First-principles data

crystal & case & method & remark & lattice constant a [Å] & lattice constant c [Å] \\
\hline
wurtzite GaN with Sc on 50% of the cation sites & (0001) film at -3% biaxial strain, one quasi-random Ga24Sc24N48 cell & DFT (LDA) & not checked against measurements & 3.258 & 5.256 \\